DFT results

compound & space group & case & method & remark & transition level ε(+/2+) measured from the VBM [eV] & transition level ε(+/2+) measured down from the CBM [eV] & transition level ε(0/+) measured from the VBM [eV] & transition level ε(0/+) measured down from the CBM [eV] & transition level ε(-/0) measured from the VBM [eV] & transition level ε(-/0) measured down from the CBM [eV] \\
\hline
MgZnSe2 & Pna21 & Zn on Se's site, site 4a at 0.07 0.62 0.37 & DD-RSH-CAM & further charges may be stable & 2.18 & 1.74 & 2.60 & 1.31 & 3.20 & 0.71 \\